Computed values

* RuPdAlGa (Pmmm, no. 47): DFT-PBEsol softest optical mode frequency at q = 0 (negative if unstable) 129.8 1/cm, λ_e-ph 0.200, electron mean free path λ (300 K) 25.80 nm
* Hf₃TiCN₃ (Pm3̄m, no. 221): SOGGA softest optical mode frequency at q = 0 (negative if unstable) 153.1 1/cm